According to PBEsol, AuMn (Pm-3m) (on the lattice of VMn) has an average nearest-neighbor distance ⟨d_NN⟩ of 2.457 Å and an average Au-site bond length (8 nearest neighbors) of 2.457 Å.
At the PBE level, a free-standing 2D crystal of GeZrBi2Br2 (keeping the HfZrBi2Br2 lattice) shows an average nearest-neighbor distance ⟨d_NN⟩ of 2.822 Å, a thickness t measured between outermost atomic centres of 4.122 Å and an average Ge-site bond length (8 nearest neighbors) of 3.035 Å.
According to r2SCAN, tetragonal Ni3Co3FeMn (P-4m2) ((001) biaxial strain, ε_∥ = -3%, ε_⊥ = 0) has an average nearest-neighbor distance ⟨d_NN⟩ of 2.405 Å, a minimum first-shell distance around Co of 2.405 Å and a longest center-to-vertex distance in the Co coordination polyhedron of 2.517 Å.
At the PBEsol level, a sheet of WHfS4 shows an average nearest-neighbor distance ⟨d_NN⟩ of 2.435 Å, a thickness t measured between outermost atomic centres of 3.166 Å, an a of 3.280 Å, a lattice constant b of 5.818 Å and an average Hf-site bond length (6 nearest neighbors) of 2.519 Å.
According to PBEsol, B11 TiAg (P4/nmm) (+1.5% uniaxial strain along [100], other dimensions held) has an average nearest-neighbor distance ⟨d_NN⟩ of 2.824 Å, a minimum first-shell distance around Ti of 2.775 Å and a longest center-to-vertex distance in the Ti coordination polyhedron of 2.916 Å.
At the r2SCAN+D3(BJ) level, SbF5 (P63/mmc) shows an average nearest-neighbor distance ⟨d_NN⟩ of 1.859 Å and an average Sb-site bond length (5 nearest neighbors) of 1.862 Å.
According to PBEsol, cubic AlW3 (Pm-3n) (keeping the V3Al lattice) has an average nearest-neighbor distance ⟨d_NN⟩ of 2.446 Å and an average W-site bond length (14 nearest neighbors) of 2.761 Å.
According to PBE, orthorhombic PtZrSi (Pnma) (sheared by +2.25% between the [100] and [001] axes) has an average nearest-neighbor distance ⟨d_NN⟩ of 2.583 Å, a minimum first-shell distance around Zr of 2.757 Å and a longest center-to-vertex distance in the Zr coordination polyhedron of 3.536 Å.
At the PBEsol level, rhombohedral silver ferrite (R-3m) (+4.5% uniaxial deformation along [1-100], cell otherwise fixed) shows an average nearest-neighbor distance ⟨d_NN⟩ of 1.984 Å, a minimum first-shell distance around Ag of 2.164 Å and a longest center-to-vertex distance in the Ag coordination polyhedron of 2.164 Å.
According to PBEsol, orthorhombic Mn4Mg3O7 (Immm) ((100) biaxial strain, ε_∥ = -3.6%, ε_⊥ = 0) has an average nearest-neighbor distance ⟨d_NN⟩ of 2.054 Å, a minimum first-shell distance around Mg of 2.053 Å and a longest center-to-vertex distance in the Mg coordination polyhedron of 2.135 Å.
According to PBEsol, orthorhombic AgRb2Sb (Cmcm) ((100) biaxial strain, ε_∥ = +1.6%, ε_⊥ = 0) has an average nearest-neighbor distance ⟨d_NN⟩ of 3.193 Å, a minimum first-shell distance around Ag of 2.684 Å and a longest center-to-vertex distance in the Ag coordination polyhedron of 2.684 Å.
At the PBEsol level, orthorhombic NiPdSi2 (Pmc2_1) ((100) biaxial strain, ε_∥ = +3%, ε_⊥ = 0) shows an average nearest-neighbor distance ⟨d_NN⟩ of 2.364 Å, a minimum first-shell distance around Ni of 2.338 Å and a longest center-to-vertex distance in the Ni coordination polyhedron of 2.483 Å.
At the r2SCAN level, Heusler SnFe2Ti (Fm-3m) ((001) biaxial strain, ε_∥ = -2.4%, ε_⊥ = 0) shows an average nearest-neighbor distance ⟨d_NN⟩ of 2.554 Å, a minimum first-shell distance around Ti of 2.554 Å and a longest center-to-vertex distance in the Ti coordination polyhedron of 2.554 Å.
According to PBEsol, triclinic Li4H4SeSO10 (P1) (+1% uniaxial deformation along [100], cell otherwise fixed) has an average nearest-neighbor distance ⟨d_NN⟩ of 1.470 Å, a minimum first-shell distance around Li of 1.923 Å and a longest center-to-vertex distance in the Li coordination polyhedron of 1.993 Å.
According to PBE, hcp Cu (P63/mmc) (+3% uniaxial strain along [11-20], other dimensions held) has an average nearest-neighbor distance ⟨d_NN⟩ of 2.579 Å, a minimum first-shell distance around Cu of 2.579 Å and a longest center-to-vertex distance in the Cu coordination polyhedron of 2.648 Å.
According to r2SCAN+D3(BJ), trigonal TiSnS4 (P3m1) (keeping the SnGeS4 lattice) has an average nearest-neighbor distance ⟨d_NN⟩ of 2.492 Å and an average Ti-site bond length (6 nearest neighbors) of 2.449 Å.
According to PBEsol, tetragonal Sn3Au (I4/mmm) (keeping the AuIn3 lattice) has an average nearest-neighbor distance ⟨d_NN⟩ of 3.151 Å and an average Sn-site bond length (12 nearest neighbors) of 3.168 Å.
According to PBE, monoclinic PdCo3 (C2/m) (keeping the Co3Cu lattice) has an average nearest-neighbor distance ⟨d_NN⟩ of 2.443 Å and an average Pd-site bond length (12 nearest neighbors) of 2.531 Å.
According to PBE, trigonal ordered Ga0.25Al0.75N (P3m1) (keeping the InAl3N4 lattice) has an average nearest-neighbor distance ⟨d_NN⟩ of 1.969 Å and an average Ga-site bond length (4 nearest neighbors) of 2.011 Å.
At the LDA level, a free-standing 2D crystal of VCoS2Br2 (under an in-plane biaxial strain of +0.75%) shows an average nearest-neighbor distance ⟨d_NN⟩ of 2.309 Å, a thickness t measured between outermost atomic centres of 5.618 Å, a minimum first-shell distance around V of 2.345 Å and a longest center-to-vertex distance in the V coordination polyhedron of 2.478 Å.
At the PBEsol level, a free-standing 2D crystal of bismuth telluride shows an average nearest-neighbor distance ⟨d_NN⟩ of 3.076 Å, a thickness t measured between outermost atomic centres of 7.505 Å, an a of 4.337 Å and an average distance from the Te site to its first coordination shell of 3.132 Å.
At the PBEsol level, triclinic ordered MgSn0.25Ge0.25Si0.5O3 (P1) ((100) biaxial strain, ε_∥ = +2%, ε_⊥ = 0) shows an average nearest-neighbor distance ⟨d_NN⟩ of 1.784 Å, a minimum first-shell distance around Si of 1.633 Å and a longest center-to-vertex distance in the Si coordination polyhedron of 1.676 Å.
At the PBE level, orthorhombic cobalt monoboride (Cmcm) (+2.4% uniaxial deformation along [100], cell otherwise fixed) shows an average nearest-neighbor distance ⟨d_NN⟩ of 1.959 Å, a minimum first-shell distance around B of 1.838 Å and a longest center-to-vertex distance in the B coordination polyhedron of 2.163 Å.
According to PBEsol, rhombohedral Sn3Ge4Se4Te3 (R3m) ((0001) biaxial strain, ε_∥ = +2.4%, ε_⊥ = 0) has an average nearest-neighbor distance ⟨d_NN⟩ of 2.870 Å, a minimum first-shell distance around Ge of 2.763 Å and a longest center-to-vertex distance in the Ge coordination polyhedron of 3.120 Å.
At the r2SCAN level, orthorhombic ordered Sn2.25Ge0.75O4 (C222) (keeping the Sn9Pb3O16 lattice) shows an average nearest-neighbor distance ⟨d_NN⟩ of 2.021 Å and an average Ge-site bond length (6 nearest neighbors) of 1.987 Å.
According to PBEsol, hexagonal ordered K0.5Li0.5Se (P6_3/mmc) (keeping the KLiS2 lattice) has an average nearest-neighbor distance ⟨d_NN⟩ of 2.619 Å and an average distance from the Se site to its first coordination shell of 2.358 Å.
At the PBE level, ScAlIn2N4 (P2/m) (+2% biaxial strain in the (001) plane, other dimensions held) shows an average nearest-neighbor distance ⟨d_NN⟩ of 2.224 Å, a minimum first-shell distance around In of 2.315 Å and a longest center-to-vertex distance in the In coordination polyhedron of 2.433 Å.
At the PBEsol level, a sheet of Zr2SSe2Te (+1% biaxial strain in its plane) shows an average nearest-neighbor distance ⟨d_NN⟩ of 2.646 Å, a thickness t measured between outermost atomic centres of 3.459 Å, a minimum first-shell distance around Se of 2.653 Å and a longest center-to-vertex distance in the Se coordination polyhedron of 2.702 Å.
At the PBEsol level, trigonal Zn2CuMgO4 (P3m1) (keeping the MgCdZn2O4 lattice) shows an average nearest-neighbor distance ⟨d_NN⟩ of 2.014 Å and an average Cu-site bond length (4 nearest neighbors) of 2.026 Å.
At the PBEsol level, a sheet of TiMoSe4 (on the lattice of WMoSe4) shows an average nearest-neighbor distance ⟨d_NN⟩ of 2.509 Å, a thickness t measured between outermost atomic centres of 3.368 Å and an average Ti-site bond length (6 nearest neighbors) of 2.526 Å.
At the PBE+D3(BJ) level, a free-standing 2D crystal of ordered W0.5Mo0.5S0.25Te1.75 (under an in-plane biaxial strain of +2.25%) shows an average nearest-neighbor distance ⟨d_NN⟩ of 2.668 Å, a thickness t measured between outermost atomic centres of 10.44 Å, a minimum first-shell distance around S of 2.389 Å and a longest center-to-vertex distance in the S coordination polyhedron of 2.410 Å.
At the PBEsol level, GeSi3C4 (Cm) (+3% shear strain between [001] and [010]) shows an average nearest-neighbor distance ⟨d_NN⟩ of 1.891 Å, a minimum first-shell distance around Si of 1.873 Å and a longest center-to-vertex distance in the Si coordination polyhedron of 1.923 Å.